Task: estimate the DFT (r2SCAN) result for silver manganese iron selenide (AgMn2FeSe4) (space group Pmn21, no. 31).
Answer: density 5.00 g/cm³, energy above competing phases -2 meV/atom and cohesive energy 3.64 eV/atom

Task: estimate the DFT (r2SCAN) result for RbRh3Pb2 (space group P6/mmm).
Answer: density 10.07 g/cm³, energy above competing phases 209 meV/atom, cohesive energy 3.75 eV/atom and states at Fermi level 0.63 per eV per atom

Q: What does DFT (r2SCAN) give for RbFeIO6 (space group P312)?
A: The density is 4.34 g/cm³, the energy above competing phases is 12 meV/atom and the cohesive energy is 3.66 eV/atom.

Task: estimate the r2SCAN+rVV10 result for HgAuSBr (space group Pbcm, no. 57).
Answer: density 7.46 g/cm³, energy above competing phases 56 meV/atom and cohesive energy 2.53 eV/atom